Computed values

Formula; Symmetry; System; Method; Remark; Result
baddeleyite-type hafnium(IV) oxide; -; As substitutional on O, threefold O site, charge +5, As relaxed off the site, like an interstitial beside a vacancy, no free-carrier scattering, 1e20 defects/cm³; HSE06 (partly with r2SCAN force constants) + T-matrix and Boltzmann transport; "the same calculation in r2SCAN missed its lab check on dopants that give free carriers; the defect's scattering is probably a little low; the host's anharmonic force constants fit less well than usual"; "average phonon-defect scattering rate at 1.5 THz due to force-constant changes only 17 ns⁻¹; average phonon-defect scattering rate at 2 THz due to force-constant changes only 96 ns⁻¹; average phonon-defect scattering rate at 3 THz due to force-constant changes only 150 ns⁻¹; average phonon-defect scattering rate at 4 THz due to force-constant changes only 160 ns⁻¹; average phonon-defect scattering rate at 6 THz due to force-constant changes only 190 ns⁻¹; average phonon-defect scattering rate at 8 THz due to force-constant changes only 200 ns⁻¹"
bixbyite diindium trioxide; Ia-3, No. 206; As substitutional on O, charge +3, As relaxed off the site, like an interstitial beside a vacancy, no free-carrier scattering, 1e20 defects/cm³; r2SCAN + T-matrix and Boltzmann transport; "this method missed its lab check on dopants that give free carriers; the defect's scattering is probably a little low"; "average phonon-defect scattering rate at 0.5 THz due to force-constant changes only 0.31 ns⁻¹; average phonon-defect scattering rate at 1 THz due to force-constant changes only 6.8 ns⁻¹; average phonon-defect scattering rate at 1.5 THz due to force-constant changes only 84 ns⁻¹; average phonon-defect scattering rate at 2 THz due to force-constant changes only 150 ns⁻¹; average phonon-defect scattering rate at 3 THz due to force-constant changes only 170 ns⁻¹; average phonon-defect scattering rate at 4 THz due to force-constant changes only 150 ns⁻¹"
zinc-blende indium monophosphide; F-43m, No. 216; Ba substitutional on In, charge -1, no free-carrier scattering, 1e20 defects/cm³; r2SCAN + T-matrix and Boltzmann transport; "this method missed its lab check on dopants that give free carriers; the defect's scattering is probably a little low; rough, as an atom is too loosely held to be harmonic; its structure depends on the supercell's size"; "average phonon-defect scattering rate at 0.5 THz due to force-constant changes only 1.9 ns⁻¹; average phonon-defect scattering rate at 1 THz due to force-constant changes only 18 ns⁻¹; average phonon-defect scattering rate at 1.5 THz due to force-constant changes only 60 ns⁻¹; average phonon-defect scattering rate at 2 THz due to force-constant changes only 70 ns⁻¹; average phonon-defect scattering rate at 3 THz due to force-constant changes only 45 ns⁻¹"
zinc-blende boron monophosphide; -; As interstitial, charge +1, no free-carrier scattering, 1e20 defects/cm³; PBEsol (partly with r2SCAN force constants) + T-matrix and Boltzmann transport; "the same calculation in r2SCAN missed its lab check on dopants that give free carriers; from a small supercell, whose images affect the defect strongly"; "average phonon-defect scattering rate at 1.5 THz due to force-constant changes only 0.24 ns⁻¹; average phonon-defect scattering rate at 2 THz due to force-constant changes only 0.84 ns⁻¹; average phonon-defect scattering rate at 3 THz due to force-constant changes only 6.7 ns⁻¹; average phonon-defect scattering rate at 4 THz due to force-constant changes only 66 ns⁻¹; average phonon-defect scattering rate at 6 THz due to force-constant changes only 160 ns⁻¹; average phonon-defect scattering rate at 8 THz due to force-constant changes only 120 ns⁻¹"
α-gallium sesquioxide; R-3c, No. 167; C substitutional on O, charge -1, 1 unpaired electron, no free-carrier scattering, 1e20 defects/cm³; PBEsol (partly with r2SCAN force constants) + T-matrix and Boltzmann transport; "the same calculation in r2SCAN missed its lab check on dopants that give free carriers; the defect's scattering is probably a little low; leaves out scattering by the defect's spin or reorientation; the change in the bonds probably reaches beyond the atoms calculated"; "average phonon-defect scattering rate at 1.5 THz due to force-constant changes only 0.61 ns⁻¹; average phonon-defect scattering rate at 2 THz due to force-constant changes only 2.3 ns⁻¹; average phonon-defect scattering rate at 3 THz due to force-constant changes only 47 ns⁻¹; average phonon-defect scattering rate at 4 THz due to force-constant changes only 53 ns⁻¹; average phonon-defect scattering rate at 6 THz due to force-constant changes only 31 ns⁻¹; average phonon-defect scattering rate at 8 THz due to force-constant changes only 90 ns⁻¹"
α-Al2O3; R-3c; interstitial P, charge -1, no free-carrier scattering, 1e20 defects/cm³; r2SCAN + T-matrix and Boltzmann transport; "this method missed its lab check on dopants that give free carriers; the defect's scattering is probably a little low"; "average phonon-defect scattering rate at 2 THz due to force-constant changes only 3.9 ns⁻¹; average phonon-defect scattering rate at 3 THz due to force-constant changes only 28 ns⁻¹; average phonon-defect scattering rate at 4 THz due to force-constant changes only 210 ns⁻¹; average phonon-defect scattering rate at 6 THz due to force-constant changes only 310 ns⁻¹; average phonon-defect scattering rate at 8 THz due to force-constant changes only 250 ns⁻¹; average phonon-defect scattering rate at 12 THz due to force-constant changes only 270 ns⁻¹"
ZnInGaO4; R3m; Si on Ga's site, ordered model, charge +1, no free-carrier scattering, 1e20 defects/cm³; PBEsol (partly with r2SCAN force constants) + T-matrix and Boltzmann transport; "the same calculation in r2SCAN missed its lab check on dopants that give free carriers; the defect's scattering is probably a little low; the real, disordered material conducts heat much less well"; average phonon-defect scattering rate at 0.5 THz due to force-constant changes only 0.0026 ns⁻¹
3C-carborundum; -; In substitutional on C, charge +1, 2 unpaired electrons, no free-carrier scattering, 1e20 defects/cm³; PBEsol (partly with r2SCAN force constants) + T-matrix and Boltzmann transport; "the same calculation in r2SCAN missed its lab check on dopants that give free carriers; the defect's scattering is probably a little low; leaves out scattering by the defect's spin or reorientation; rough, as its electronic state depends on the k-points"; "average phonon-defect scattering rate at 2 THz due to force-constant changes only 1.1 ns⁻¹; average phonon-defect scattering rate at 3 THz due to force-constant changes only 8.4 ns⁻¹; average phonon-defect scattering rate at 4 THz due to force-constant changes only 64 ns⁻¹; average phonon-defect scattering rate at 6 THz due to force-constant changes only 320 ns⁻¹; average phonon-defect scattering rate at 8 THz due to force-constant changes only 200 ns⁻¹; average phonon-defect scattering rate at 12 THz due to force-constant changes only 160 ns⁻¹"
zinc-blende Ge₀.₅Si₀.₅; F-43m, No. 216; Au substitutional on Ge, ordered model, charge +1, no free-carrier scattering, 1e20 defects/cm³; PBEsol (partly with r2SCAN force constants) + T-matrix and Boltzmann transport; "the same calculation in r2SCAN missed its lab check on dopants that give free carriers; rough, as its electronic state depends on the k-points; the real, disordered material conducts heat much less well; the force constants are rough"; "average phonon-defect scattering rate at 0.5 THz due to force-constant changes only 0.88 ns⁻¹; average phonon-defect scattering rate at 1 THz due to force-constant changes only 47 ns⁻¹; average phonon-defect scattering rate at 1.5 THz due to force-constant changes only 300 ns⁻¹; average phonon-defect scattering rate at 2 THz due to force-constant changes only 63 ns⁻¹; average phonon-defect scattering rate at 3 THz due to force-constant changes only 100 ns⁻¹; average phonon-defect scattering rate at 4 THz due to force-constant changes only 76 ns⁻¹"
AlSb; F-43m; interstitial Mg, charge +2, no free-carrier scattering, 1e20 defects/cm³; r2SCAN + T-matrix and Boltzmann transport; "this method missed its lab check on dopants that give free carriers; the defect's scattering is probably a little low"; "average phonon-defect scattering rate at 0.5 THz due to force-constant changes only 0.0089 ns⁻¹; average phonon-defect scattering rate at 1 THz due to force-constant changes only 0.24 ns⁻¹; average phonon-defect scattering rate at 1.5 THz due to force-constant changes only 3.9 ns⁻¹; average phonon-defect scattering rate at 2 THz due to force-constant changes only 24 ns⁻¹; average phonon-defect scattering rate at 3 THz due to force-constant changes only 67 ns⁻¹"